Simulation summary

r²SCAN+rVV10 gives the short-circuited Ru(0001)/Pca2_1-ZrO2(111)/Ru(0001) heterostructure (6 cation planes thick, hcp Ru strained to fit the film, abrupt single-domain model, polarization counted from cubic fluorite, with 1/2 O added and 1/2 H added for each outermost cation at its top interface, polarized away from the top interface, at the interface that the polarization points toward) (remark: not checked against measurements) an areal number density of film O to electrode Ru contacts of 6.6 per nm², a d_min(O_film–Ru_electrode) of 2.03 Å, an average contact length d_avg from oxygen in the film to ruthenium in the electrode of 2.08 Å, an areal number density of film Zr to electrode Ru contacts of 30.6 per nm², a d_min(Zr_film–Ru_electrode) of 2.99 Å and an average contact length d_avg from zirconium in the film to ruthenium in the electrode of 3.37 Å.